{"compound": "Pb7S5SeTe", "space_group": "R3m, no. 160", "method": "DFT (PBEsol)", "bulk modulus [GPa]": 57}
{"compound": "ZnCdMgSe2S", "space_group": "P1, no. 1", "method": "SevenNet-l3i5 (machine-learned potential)", "bulk modulus [GPa]": 50}
{"compound": "Ca4Te3O", "space_group": "Pm-3m", "method": "DFT-LDA", "bulk modulus [GPa]": 49}
{"compound": "Pd2HfP2", "space_group": "P-3m1, no. 164", "method": "SevenNet-0 (machine-learned potential)", "bulk modulus [GPa]": 151}
{"compound": "Sc2Te3", "space_group": "R-3c", "method": "r2SCAN meta-GGA", "bulk modulus [GPa]": 52}
{"compound": "Cu2AlBa", "space_group": "R3m, no. 160", "method": "SevenNet-l3i5 (machine-learned potential)", "bulk modulus [GPa]": 45}
{"compound": "ordered Ga0.8Al0.2As", "space_group": "Imm2, no. 44", "method": "PET-OMat-S (machine-learned potential)", "bulk modulus [GPa]": 61}
{"compound": "CaCu2GeSe4", "space_group": "I-42m, no. 121", "method": "DFT (PBEsol)", "bulk modulus [GPa]": 55}
{"compound": "SnZnZr6", "space_group": "Pm-3, no. 200", "method": "DFT (PBEsol)", "bulk modulus [GPa]": 108}
{"compound": "LuInV2O8", "space_group": "I-4", "method": "BEEF-vdW", "bulk modulus [GPa]": 136}
{"compound": "MoSi2C3", "space_group": "I-4m2, no. 119", "method": "DFT (PBEsol)", "bulk modulus [GPa]": 220}
{"compound": "AlRuHf4", "space_group": "I422, no. 97", "method": "PET-OMat-S (machine-learned potential)", "bulk modulus [GPa]": 130}
{"compound": "Al3Pt2La", "space_group": "P6/mmm, no. 191", "method": "PET-OMAD-S (machine-learned potential)", "bulk modulus [GPa]": 116}
{"compound": "Rb2AuI", "space_group": "Cmcm", "method": "DFT (PBEsol)", "bulk modulus [GPa]": 11}
{"compound": "ScIr2NiB", "space_group": "P4/mmm", "method": "DFT (PBEsol)", "bulk modulus [GPa]": 231}
{"compound": "TiHf2Hg", "space_group": "P4/mmm, no. 123", "method": "DFT (PBEsol)", "bulk modulus [GPa]": 120}
{"compound": "MgAlInS4", "space_group": "P222", "method": "PET-OMat-S (machine-learned potential)", "bulk modulus [GPa]": 39}
{"compound": "Cd3ZnS3Se", "space_group": "R3m", "method": "Stillinger-Weber (force field)", "bulk modulus [GPa]": 65}
{"compound": "TiSiO4", "space_group": "F-43m, no. 216", "method": "DFT-LDA", "bulk modulus [GPa]": 122}
{"compound": "ordered InSe0.75S0.25", "space_group": "Cm, no. 8", "method": "HSE06+D3(BJ)", "bulk modulus [GPa]": 33}
{"compound": "Au3Ti", "space_group": "P4/mmm, no. 123", "method": "PET-OMat-S (machine-learned potential)", "bulk modulus [GPa]": 136}
{"compound": "ZnCo2ZrHf", "space_group": "Imm2, no. 44", "method": "DFT (PBEsol)", "bulk modulus [GPa]": 162}
{"compound": "BaCaN4", "space_group": "C2", "method": "HSE06 hybrid DFT", "bulk modulus [GPa]": 51}
{"compound": "Nb3Li2NaO6", "space_group": "Cm, no. 8", "method": "DFT (PBEsol)", "bulk modulus [GPa]": 156}